Calculated properties

## Nb2Se3Te [No. 187]
r2SCAN+D3(BJ) results
electronic DOS in a window of about ±0.4 eV centered on the Fermi energy: 0.772 states/eV per atom
G_Hill: 17.27 GPa
Young's modulus (Voigt–Reuss–Hill average): 45.30 GPa
C11: 106.1 GPa
C12: 42.58 GPa
C13: 16.51 GPa

## CrTi2SiC4 [P3m1]
HSE results
net magnetic moment μ: 0.25 μB/atom

## NiTi2B2 [No. 127]
GGA-PBEsol results
ρ(300 K): 45.3 μΩ-cm

## LaNaTe2 [No. 166]
GGA-PBEsol results
low-frequency dielectric constant: 15.3